Formula; System; Theory; Remark; Energy to add one H relative to H2 at 0 K, uncorrected [eV]
a shorted capacitor of polar (Pca21) Hf0.5Zr0.5O2 (001) between W(110) electrodes; 8 cation planes thick, ordered alloy, bcc W strained to fit the film, abrupt single-domain model, polarization counted from cubic fluorite, polarized from bottom to top, with one added H atom in the top electrode, one per 79 Å², neutral cell; LDA on r²SCAN+rVV10 geometries; not checked against measurements; 0.14